Nb2CS2, freestanding sheet by r2SCAN -> near-Fermi-level density of states (DOS, window half-width ≈ 0.4 eV) 0.286 states/eV per atom
tetragonal W2PtAl5 (space group P4/mmm, #123), gallium substitutional on aluminum (next to 8 Al and 4 W), 1 in 20 by optB88-vdW (remark: doubtful: the average over energy may be far from the value at the Fermi level itself, and can even change the other way) -> near-Fermi-level density of states (DOS, window half-width ≈ 0.4 eV) 0.501 states/eV per atom
monoclinic Nb4CN (space group P21/m, #11), hafnium substitutional on niobium (next to 3 C), 6.25% Hf by r²SCAN+rVV10 -> near-Fermi-level density of states (DOS, window half-width ≈ 0.4 eV) 0.404 states/eV per atom
monoclinic Ti2NbTa2C5 (space group Cm, #8), neutral titanium-site vacancy (site 2 of 2), 30-atom cell by PBEsol -> near-Fermi-level density of states (DOS, window half-width ≈ 0.4 eV) 0.269 states/eV per atom
trigonal Ge2Si3C3Sn2 (space group P3m1, #156) by PBE -> near-Fermi-level density of states (DOS, window half-width ≈ 0.4 eV) 0.113 states/eV per atom
trigonal InGa2AsSb2 (space group P3m1, #156), tellurium substitutional on antimony (next to 1 Ga and 3 In), 1 in 8 by LDA -> near-Fermi-level density of states (DOS, window half-width ≈ 0.4 eV) 0.124 states/eV per atom
cubic NiAsSe (space group P213, #198) by r2SCAN -> near-Fermi-level density of states (DOS, window half-width ≈ 0.4 eV) 0.480 states/eV per atom
hexagonal Na9CdAg17 (space group P-62m, #189) by PBEsol -> near-Fermi-level density of states (DOS, window half-width ≈ 0.4 eV) 0.266 states/eV per atom